DFT results

Mn5Si3-type Ti5Si3, N interstitial (N_i) by DFT-r2SCAN → Eb of one added N atom 3.94 eV, relaxation volume of one N interstitial -2.5 Å³, total magnetic moment of the cell with one extra N atom relative to the pristine cell 0.00 Bohr magnetons
Cu2Be3O5 (I-4m2) by r2SCAN+U → bulk modulus B 200 GPa
Cs2SrI4 (Pbam), (010) surface by DFT-r2SCAN → E_surf 0.15 J/m^2
Y2Mn2B7C (Pmc21) by DFT-r2SCAN → maximum local magnetic moment 2.68 Bohr magnetons, FM stabilisation energy against the most favourable competing order -5.8 meV per magnetic atom
TiFeGe2 (Pbam), (010) surface by DFT-r2SCAN (remark: perhaps lowered by a distortion) → E_surf 1.47 J/m^2
Cu2ThTi2O7 (Cmcm) by DFT-HSE06 → calculated bandgap energy 1.88 eV
CoGaAl2 (Cmcm) by DFT-r2SCAN → lowest formation energy of an AB + BA antisite defect pair -0.15 eV
natisite-type Li2VSiO5 by DFT-r2SCAN → calculated bandgap energy 1.70 eV
TiTaOs2 (Fm-3m) by DFT-r2SCAN → density ρ 16.54 g/cm³, energy relative to competing phases 33 meV/atom, cohesive energy Ec 7.79 eV per atom, electronic DOS g(EF) 0.72 per eV per atom
Sc3Cu5 (P4/mmm), (110) surface by DFT-r2SCAN → E_surf 1.40 J/m^2
Hg4SeS3 (Pmn21) by r2SCANh → calculated bandgap energy 0.24 eV
Bi2Si2O7 (C2/m) by DFT-r2SCAN → calculated bandgap energy 2.74 eV
InHf3S6 (P-31m) by r2SCAN+rVV10 → heat of formation -1.58 eV per atom
Na3NbSe4 (Fdd2) by r2SCAN+rVV10 → average volume per atom 26.4 A^3/atom
MgSi4O9 (P-1) by derived from a search for surface states (r2SCAN) → semilocal Eg(surface)/Eg(bulk) 88 %
NaTi5O3 (P-3m1), (0001) surface by DFT-r2SCAN → E_vac − EF 3.92 eV